Computed values

Sr2PtAl (R3m) by PBEsol -> lowest optical phonon at the zone centre (negative if imaginary) 70.02 cm⁻¹
BaCo2Si2 (I4/mmm) by PBEsol -> lowest optical phonon at the zone centre (negative if imaginary) 119.5 cm⁻¹
In2VO5 (Cmcm) by MACE-MPA-0 (machine-learned potential) -> lowest optical phonon at the zone centre (negative if imaginary) -94.68 cm⁻¹
InGaAl3Sb5 (R3m) by MACE-MPA-0 (machine-learned potential) -> lowest optical phonon at the zone centre (negative if imaginary) 31.30 cm⁻¹
CaLa3Pt2 (Pmc21) by PET-OMat-S (machine-learned potential) -> lowest optical phonon at the zone centre (negative if imaginary) 29.02 cm⁻¹
Hf2CN4 (P-3m1) by SevenNet-0 (machine-learned potential) -> lowest optical phonon at the zone centre (negative if imaginary) 91.83 cm⁻¹
Zr3Fe2Cu (P4/mmm) by PBEsol -> lowest optical phonon at the zone centre (negative if imaginary) 57.81 cm⁻¹
HgGa2Po4 (I-42m) by PBEsol -> lowest optical phonon at the zone centre (negative if imaginary) 32.84 cm⁻¹